DFT results

| crystal | functional | remark | reactant Te-Cl distance to the leaving group [Å] | total bond order to the leaving ligand (Wiberg-Mayer analysis) | relaxed force constant of the cleaved bond, before cleavage [N/m] | Bader fragment charge of the leaving ligand before dissociation [e] | electronic dissociation energy to unrelaxed fragments [kJ/mol] |
|---|---|---|---|---|---|---|---|
| gas-phase reaction TeCl → Te + Cl | PBE0-D3(BJ) | spin-orbit coupling is treated only roughly | 2.310 | 1.04 | 254 | -0.44 | 277 |